Calculations on Ti4TaCo3 (P4/mmm) with SG4 yield a density of states within about 0.2 eV of the Fermi level of 1.036 states/eV per atom.

Calculations on TiRhNiCu (Pmmm) with r²SCAN yield a volume of 12.6 Å³/atom.

With r²SCAN, we obtain for monoclinic fergusonite LuNbO4 (-1% (001) biaxial strain) a volume of 11.7 Å³/atom.

With GGA-PBEsol, we obtain for Ba2ReH7 (Cm) (-1.6% biaxial strain in the (001) plane) a lowest optical phonon at the zone centre (negative if imaginary) of 78.07 cm⁻¹, a mean electronic relative permittivity of 4.729 and a long-wavelength refractive index (mean over directions) of 2.175.

Calculations on CaInVF6 (P312) with r²SCAN yield a volume of 17.7 Å³/atom.

With PET-OMat-S (machine-learned potential), we obtain for Ga2AlAs3 (Cmc21) (remark: without LO-TO splitting) a highest zone-center phonon of 342 cm-1.

With RPA@r2SCAN, we obtain for RuPtAgAl (F-43m) a formation energy of -0.16 eV/atom.

With LMBJ, we obtain for CaPtAs2O8 (C2/m) (remark: doubtful) an electron effective mass of 1.86 m_e.

Calculations on CaGeC (P4/nmm) with LDA yield a volume of 16.7 Å³/atom.

With r2SCAN+D4, we obtain for alpha-B (remark: without LO-TO splitting) a highest zone-center phonon of 1201 cm-1.

With GGA-PBEsol, we obtain for Mg2BeHg3Te6 (P3m1) (remark: without LO-TO splitting) a highest zone-center phonon of 456 cm-1.

Calculations on LiZrPtGa (F-43m) with HLE16 yield an electron effective mass of 1.17 m_e.

With GGA-PBEsol, we obtain for CsKZrF6 (P312) a shear modulus (Hill average) of 6.75 GPa, a Young's modulus (Hill average) of 17.78 GPa, a Poisson's ratio (Hill average) of 0.316, a longitudinal speed of sound in a polycrystal of 2.878 km/s and a transverse speed of sound in a polycrystal of 1.493 km/s.

Calculations on orpiment (As2S3) with rVV10 yield a lowest optical phonon at the zone centre (negative if imaginary) of 23.43 cm⁻¹.

Calculations on BaSr3Zn2 (P4mm) with HSE yield a formation energy of -0.10 eV/atom.

Calculations on Cs3La3S3Te2Se (Cm) with GGA-PBEsol yield a formation energy of -1.73 eV/atom.